Computed values

G0W0@ωB97X-D3(BJ)//ωB97X-D3(BJ) run on gaseous FeCl2(CO)3, name: tricarbonyldichloroiron (remark: not checked against measurements; a ground state's spin is unsure) finished: binding energy of occupied level 19 (counted from the highest, with levels of like energy grouped) = 17.6 eV, binding energy of occupied level 20 (counted from the highest, with levels of like energy grouped) = 18.1 eV, binding energy of occupied level 21 (counted from the highest, with levels of like energy grouped) = 20.4 eV, binding energy of occupied level 22 (counted from the highest, with levels of like energy grouped) = 20.9 eV, binding energy of occupied level 23 (counted from the highest, with levels of like energy grouped) = 23.7 eV, binding energy of occupied level 24 (counted from the highest, with levels of like energy grouped) = 36.8 eV
G0W0@ωB97X-D3(BJ)//ωB97X-D3(BJ) run on gaseous Co(O2CH)2, name: bis(formato)cobalt (remark: not checked against measurements) finished: binding energy of occupied level 19 (counted from the highest, with levels of like energy grouped) = 17.1 eV, binding energy of occupied level 20 (counted from the highest, with levels of like energy grouped) = 17.5 eV, binding energy of occupied level 21 (counted from the highest, with levels of like energy grouped) = 17.7 eV, binding energy of occupied level 22 (counted from the highest, with levels of like energy grouped) = 20.9 eV, binding energy of occupied level 23 (counted from the highest, with levels of like energy grouped) = 30.9 eV, binding energy of occupied level 24 (counted from the highest, with levels of like energy grouped) = 34.1 eV
G0W0@ωB97X-D3(BJ)//ωB97X-D3(BJ) run on gaseous MeCp, name: methylcyclopentadienyl radical (remark: not checked against measurements) finished: binding energy of occupied level 19 (counted from the highest, with levels of like energy grouped) = 26.7 eV
G0W0@ωB97X-D3(BJ)//ωB97X-D3(BJ) run on gaseous RhCp(CNMe), name: (cyclopentadienyl)(methyl isocyanide)rhodium (remark: not checked against measurements; a ground state's spin is unsure) finished: binding energy of occupied level 19 (counted from the highest, with levels of like energy grouped) = 17.5 eV, binding energy of occupied level 20 (counted from the highest, with levels of like energy grouped) = 18.6 eV, binding energy of occupied level 21 (counted from the highest, with levels of like energy grouped) = 22.0 eV, binding energy of occupied level 22 (counted from the highest, with levels of like energy grouped) = 24.9 eV, binding energy of occupied level 23 (counted from the highest, with levels of like energy grouped) = 26.4 eV, binding energy of occupied level 24 (counted from the highest, with levels of like energy grouped) = 29.7 eV
G0W0@ωB97X-D3(BJ)//ωB97X-D3(BJ) run on gaseous BMe2(acac), name: (acetylacetonato)dimethylborane (remark: not checked against measurements) finished: binding energy of occupied level 19 (counted from the highest, with levels of like energy grouped) = 21.2 eV, binding energy of occupied level 20 (counted from the highest, with levels of like energy grouped) = 22.2 eV, binding energy of occupied level 21 (counted from the highest, with levels of like energy grouped) = 23.3 eV, binding energy of occupied level 22 (counted from the highest, with levels of like energy grouped) = 24.6 eV, binding energy of occupied level 23 (counted from the highest, with levels of like energy grouped) = 25.4 eV, binding energy of occupied level 24 (counted from the highest, with levels of like energy grouped) = 32.1 eV
G0W0@ωB97X-D3(BJ)//ωB97X-D3(BJ) run on gaseous WCl3(OH), name: trichloro(hydroxo)tungsten (remark: not checked against measurements) finished: binding energy of occupied level 19 (counted from the highest, with levels of like energy grouped) = 31.6 eV
G0W0@ωB97X-D3(BJ)//ωB97X-D3(BJ) run on gaseous MoBr2(CO), name: dibromo(carbonyl)molybdenum (remark: not checked against measurements) finished: binding energy of occupied level 19 (counted from the highest, with levels of like energy grouped) = 36.5 eV